First-principles data

At the MS1 level, a (100)-oriented film of Ir8Rh (film thickness ~8 Å, {110}-oriented with respect to the parent cubic axes, Ni in place of the outermost Ir) (remark: doubtful) shows an E_vac − EF of 4.5 eV.

At the DFT (r2SCAN) level, a P substitutional on Te (site 1 of 4) in hexagonal WTiMo2Te8 (P-6m2, hexagonal) (1/24 substitution) shows an electronic DOS in a window of about ±0.4 eV centered on the Fermi energy of 0.274 states/eV per atom.

According to OFR2, triclinic Be3Cd12As2Se13 (P1, triclinic) (closely spaced dopants) has a theoretical maximum bandgap in the neighbourhood of the Fermi energy of 1.020 eV and a theoretical energy separation between the highest filled and lowest empty states of 1.020 eV.

At the DFT (r2SCAN) level, the (100) surface of alpha-YSF (P4/nmm) (14.9 Å film) shows a theoretical lowest direct band-gap energy E_dir of 2.110 eV.

According to HISS, a two-dimensional crystal of GaAlSe3 has an electron affinity χ of 3.8 eV.

At the EV93 level, a neutral I interstitial in monoclinic Rb2CoI4 (P21/m, monoclinic) (supercell size: 28 atoms) shows a net spin magnetic moment per cell of 11 Bohr magnetons and a largest local magnetic moment (spin contribution) of 2.367 Bohr magnetons.

According to MEAM (force field), orthorhombic MnFe7(010) (Cmmm, orthorhombic) (5.9-Å-thick slab) has a surface energy γ of 2.2 J/m².

At the MVS level, BaRhF6 (R-3m) (remark: doubtful: the cells may differ in a second way, such as a distortion that only some of them made, so their differences needn't come from the stated change) shows an electronic DOS in a window of about ±0.4 eV centered on the Fermi energy of 0.517 states/eV per atom and an electron spin polarization in an energy window around EF of -94.24 %.

At the HISS level, orthorhombic V3C(010) (Pnma, orthorhombic) (13.1-Å-thick slab) (remark: doubtful: it includes the strain energy of another functional's geometry) shows a surface energy γ of 2.9 J/m².

According to hybrid DFT (HSE06), cubic Co2GaGe(110) (Fm-3m, cubic) (8.1-Å-thick slab) has a theoretical energy gap of 0.0 eV.

According to SevenNet-0 (machine-learned potential), a neutral S vacancy (site 4 of 4) in hexagonal VMo2TaS8 (P-6m2, hexagonal) (supercell size: 36 atoms, reference: pure elements) (remark: doubtful: it includes the strain energy of another functional's geometry) has an E_f of 1.1 eV.

At the DFT (PBEsol) level, Bi substituting for Sb (4-fold site) in Ba2Cu4GeSb3 (C222) (1 in 9) shows a substitution energy of 0.4 eV.